First-principles data

a-Si$_{0.7}$Al$_{0.3}$O$_{1.85}$ on a GaN substrate; dielectric-dependent PBE0 (remark: a learned potential made the glass); calculated insulator bandgap E$_{g}$: 8.94 eV
a-Al$_{0.6}$Si$_{0.4}$O$_{1.03}$N$_{0.44}$ on a 4H-SiC substrate; dielectric-dependent PBE0 (remark: a learned potential made the glass); calculated insulator bandgap E$_{g}$: 6.30 eV